Simulation summary

r²SCAN predicts that Sr2Au2Al (Fdd2) has a minimum Au–Al interatomic distance of 2.61 angstrom and a minimum Sr–Au interatomic distance of 3.22 angstrom.